Calculated properties

With PBEsol, we obtain for wurtzite Al0.67Sc0.33N co-doped with Mg (8.33% of cation sites) and Ti (8.33% of cation sites) (unstressed, disorder represented by a single Al24Sc16Ti4Mg4N48 quasirandom cell) a κ_⊥ (static, perpendicular to c, fixed strain) of 10.82 and a static dielectric constant along c at fixed strain of 19.44. With HSE06, we obtain for Ge on Si's site next to interstitial H in diamond cubic Si (space group Fd-3m) (charge 0, spin 1/2, about C3v symmetry, nucleus: H with 1 Si at 1.58 Å and 1 Ge at 1.71 Å, part of the defect, 1.71 Å from the atom with the most spin) (remark: this charge is never the stable one; probably depends on the cell's size) a ¹H isotropic hyperfine coupling constant of -40.1 MHz, a ¹H anisotropic hyperfine constant b (A∥ = a + 2b) of 9.80 MHz, a Voronoi atomic spin population ρ of 0.061 electrons, an atomic s spin population ρ_s (PAW sphere) of -0.010 electrons and a p-orbital spin population in the atom's PAW sphere of 0.006 electrons. With r2SCAN, we obtain for F on O's site in amorphous Ga-Zn oxide (Ga:Zn = 2:1) (at an O site originally bonded to Ga at 1.89 Å, Ga at 1.93 Å, Ga at 1.96 Å) (remark: a learned potential made the glass; not checked against measurements; one site in one model) an O vacancy filling energy relative to ½F2 (q = 0 empty, q = +1 filled, E_F at the CBM, negative if exothermic) of -5.10 eV and an O vacancy filling energy relative to ½F2 (q = +2 empty, q = +1 filled, E_F at the CBM, negative if exothermic) of -4.27 eV. With r2SCAN, we obtain for Al-terminated P6/mmm Zr4Al3(0001) with a flat, clean surface (primitive surface cell) (remark: not checked against measurements) an electron band-switching probability on reflection of 0.16. With HSE06, we obtain for Zn substituting for Al near the a-Al2O3/a-InGaZn4O7 interface (5.2 Å deep in the a-Al2O3 layer measured from interface 1, bonded to 4 O) (remark: one site in one model) a net spin moment, q = -1 of 0.00 Bohr magnetons, a length of the shortest bond formed by the Zn atom, with O, charge state -1 of 1.917 Å and a net atomic charge on the Zn atom from IAO population analysis, charge state -1 of 1.56 e. With PBEsol, we obtain for (La, Al) co-substituted perovskite SrTiO3 (1 La on Sr sites and 1 Al on Ti sites per 4 formula units) (lowest arrangement found, (111) film at 0% biaxial strain, space group P1, pseudocubic axes a ≤ b ≤ c) (remark: not checked against measurements; functionals disagree on how polar it is; for one orientation of the dopants; the cell is polar, so this may be a frozen ferroelectric's response; omits the quantum motion that keeps real SrTiO3 non-polar; includes local shifts around the defects) a polarization estimated from nominal ionic charges of 3.9 μC/cm2. Calculations on the gas-phase ligand exchange RuOF4 + SiH3N(CH3)2 → RuO(N(CH3)2)F3 + SiH3F with transition-state theory with Eckart tunneling on PBE0-D3(BJ)//ωB97X-D3(BJ) (remark: not checked against measurements; in ωB97M-V at 300 °C it's limited by collisions, so only an upper bound; overstated, as the saddle lies below the reactants) yield a log10 of the bimolecular rate constant in cm³/(molecule·s) at 100 °C (high-pressure limit) of -9.5, a log10 of the bimolecular rate constant in cm³/(molecule·s) at 200 °C (high-pressure limit) of -9.5, a log10 of the bimolecular rate constant in cm³/(molecule·s) at 300 °C (high-pressure limit) of -9.5 and a log10 of the bimolecular rate constant in cm³/(molecule·s) at 400 °C (high-pressure limit) of -9.7. With HSE06 + one-dimensional multiphonon theory, we obtain for the Li(Ga) defect in GaN (gallium nitride) (total spin moment of 2 μB in the 0 charge state and 1 μB in the -1 charge state) (remark: the carrier changes its orbital on the way; from an extrapolated curve; near or past the s-wave limit, so it only shows fast capture; such values missed their lab check badly, and real capture can be far faster) a direct multiphonon hole capture cross-section at 300 K, charge state -1 of 6.5e-13 cm², a direct multiphonon hole capture cross-section at 150 K, charge state -1 of 1.3e-12 cm², a direct multiphonon hole capture cross-section at 450 K, charge state -1 of 4.3e-13 cm², a direct multiphonon hole capture coefficient at 300 K for the defect in charge state -1 of 6.6e-06 cm³/s and an E_a of the hole-capture cross-section σ_p(T) around 300 K (initial charge state q = -1) of -0.03 eV. With r²SCAN+rVV10, we obtain for a 4-atom Ru cluster on the bare RuO2(110) surface (most stable structure located, not reacted with the substrate) (remark: this method missed its lab check; rests on an intact structure that is metastable against reacting with the surface; the slab's magnetism may be an artefact) a detachment energy of one atom to an isolated adatom of 2.31 eV and a fragmentation energy into adsorbed clusters of 2 and 2 atoms of 2.47 eV. Calculations on the Mo-decorated (10-11)[1-210] symmetric tilt grain boundary in hcp Ru (substitutional at Ru site, 1.52 solute atoms/nm²) with r2SCAN yield a minimum Mo-Ru distance of 2.62 Å, a molybdenum solute charge by Bader partitioning of 0.85 e and a normal expansion relative to the clean grain boundary of 0.02 Å. Calculations on CH2OH_ads → HCHO_ads + H_ads on silicon-terminated NiSi2(111) with rev-vdW-DF2 (remark: this method missed its lab check) yield an energy barrier for the surface reaction from the adsorbed initial state of 0.92 eV. Calculations on pentakis(dimethylamido)tantalum adsorbed on a full inhibitor layer of bis(dimethylamino)dimethylsilane (bound by SiMe2(NMe2)2 + H* → SiC4H12N* + C2H7N; 2.1 per nm²) on amorphous SiO2 with 4.1 OH per nm² (1.45 nm² cell, gas at 10 Pa) with transition-state theory on optB88-vdW//r²SCAN+rVV10 (remark: not checked against measurements; one patch of a glass that a learned potential made; the slab has a lower form; with estimated vibrations) yield a log10 θ_eq of the intact molecule at 250 °C, neglecting reactions of -5.6.